Calculated properties

At the rev-vdW-DF2 level, BaCaP2As2 (P-1, triclinic) shows a DOS near E_F (about ±0.4 eV) of 0.208 states/eV per atom.

At the r2SCAN+rVV10 level, Cu3Sn (Immm) shows a DOS near E_F (about ±0.4 eV) of 0.233 states/eV per atom.

According to HSE06, Mn4Fe2AlPb (I4/mmm, tetragonal) has a DOS near E_F (about ±0.4 eV) of 0.310 states/eV per atom, a degree of spin polarisation around E_F of -15.97 % and a maximum local spin moment of 4.220 μ_B.

At the PBEsol level, Ti3VC4 (Pm-3m, cubic) shows a DOS near E_F (about ±0.4 eV) of 0.303 states/eV per atom, a Hill shear modulus of 200.7 GPa, a Young's modulus (Voigt–Reuss–Hill average) of 486.2 GPa, a maximum zone-centre vibrational frequency of the computational cell of 622.4 cm-1, a Voigt-Reuss-Hill Poisson ratio ν_VRH of 0.211 and a v_L (polycrystal) of 10.21 km s⁻¹.

According to r2SCAN+rVV10, V4Pd (Fmmm, orthorhombic) has a DOS near E_F (about ±0.4 eV) of 1.217 states/eV per atom.

According to HSE06, germanium (Cmmm, orthorhombic) has a DOS near E_F (about ±0.4 eV) of 0.342 states/eV per atom and a maximum zone-centre vibrational frequency of the computational cell of 163.9 cm-1.

According to rev-vdW-DF2, CaCo2Ge2 (Fmmm, orthorhombic) has a DOS near E_F (about ±0.4 eV) of 0.573 states/eV per atom.

According to r2SCAN, WNb4 (P-1) has a DOS near E_F (about ±0.4 eV) of 1.141 states/eV per atom.